Computed values

At the DFT (PBE) level, a neutral Hf-site vacancy in ordered Hf0.5Zr0.5W2 (space group F-43m) (periodic cell with 24 atoms) shows a density of states within about 0.4 eV of the Fermi level of 0.753 states/eV per atom.